When thermal ALD of Ir on Ir(111) using Ir(EtCp)(COD) and (CH3)3CNH2 (doses: 10 Pa for 2 s then 100 Pa for 10 s, with 5 s purges, cod: 1,5-cyclooctadiene) is calculated with a mean-field microkinetic model on RPBE//rev-vdW-DF2 (worse than guessing on published processes) (remark: this model missed its lab check; the model has no sink for the precursor's carbon, so any that stays limits growth; no growth of Ir, with solid C favoured; that may be false, as this functional puts deposition too far uphill), the net Ir growth per cycle (300 °C) is 0.00 atoms/nm² and the net Ir growth per cycle (400 °C) is 0.00 atoms/nm².
When thermal ALD of IrSi on Si-terminated IrSi(011) (b < a < c) using Ir(acac)(CO)2 followed by Si3H8 (doses: 10 Pa for 2 s then 100 Pa for 10 s, with 5 s purges, acac: acetylacetonate) is calculated with a mean-field microkinetic model on optB88-vdW//rev-vdW-DF2 (worse than guessing on published processes) (remark: this model missed its lab check; growth from the precursor alone may be false; the precursor already loosens a ligand as it lands; the model has no sink for the precursor's carbon, so any that stays limits growth; saturation is unsure, as dense layers rebuild the surface; self-limited growth, off the film's composition, with solid SiO2 favoured), the net Ir growth per cycle (300 °C) is 5.8 atoms/nm² and the net Si growth per cycle (300 °C) is 9.6 atoms/nm².